Crystal & Space group & Case & Theory & Result \\
\hline
molybdenum diphosphide & C2/m & biaxially strained by +1.5% in the (001) plane & DFT (PBEsol) & electronic density of states near the Fermi level (within about 0.2 eV) 0.257 states/eV per atom; strain energy 7.398 meV per atom; half-trace of the in-plane stress tensor (compression negative) 5.267 GPa \\
dinickel silicide & Pmmn & in the Ni₂Ge lattice & AM05 & electronic density of states near the Fermi level (within about 0.2 eV) 0.443 states/eV per atom \\
intermetallic Pd₂PtAu & P4/mmm & - & DFT (PBEsol) & electronic density of states near the Fermi level (within about 0.2 eV) 1.570 states/eV per atom; mean carrier speed at the Fermi energy 2.677 10⁵ m/s \\
intermetallic HfPd₂In & Fm3̄m & - & DFT-LDA & electronic density of states near the Fermi level (within about 0.2 eV) 0.573 states/eV per atom; mean carrier speed at the Fermi energy 4.581 10⁵ m/s \\
PbSi2CGe2 & P3m1 & +3% biaxial strain in the (11-20) plane, other dimensions held & PBEsol+D3(BJ) & electronic density of states near the Fermi level (within about 0.2 eV) 0.085 states/eV per atom; strain energy 21.58 meV per atom; half-trace of the in-plane stress tensor (compression negative) 5.335 GPa \\
intermetallic TaNbRu & Fmmm & - & DFT (PBEsol) & electronic density of states near the Fermi level (within about 0.2 eV) 1.013 states/eV per atom; direction-averaged ω_p 3.718 eV; ⟨ρλ⟩ (orientational average) 11.54 10⁻¹⁶ Ω m² \\
intermetallic Ta₄Nb₄MnFe & Cmmm & under uniaxial strain of +1.6% in the [010] direction & r²SCAN+SOC & electronic density of states near the Fermi level (within about 0.2 eV) 0.687 states/eV per atom; uniaxial tensile stress (negative in compression) 3.591 GPa \\
Y3As2Bi & P-3m1 & - & rev-vdW-DF2 & electronic density of states near the Fermi level (within about 0.2 eV) 0.225 states/eV per atom \\
SrZn₂GaSi (strontium zinc gallium silicide) & I4mm & - & LDA (VWN) & electronic density of states near the Fermi level (within about 0.2 eV) 0.242 states/eV per atom \\
intermetallic CuAuSn & P4/nmm & - & BEEF-vdW & electronic density of states near the Fermi level (within about 0.2 eV) 0.367 states/eV per atom \\
intermetallic Nb₃Mo₃RuCu & Pmm2 & - & HSEsol & electronic density of states near the Fermi level (within about 0.2 eV) 0.580 states/eV per atom \\
C15 NbCr2 & Fd-3m & -2.4% uniaxial strain along [110] & TASK & electronic density of states near the Fermi level (within about 0.2 eV) 0.928 states/eV per atom \\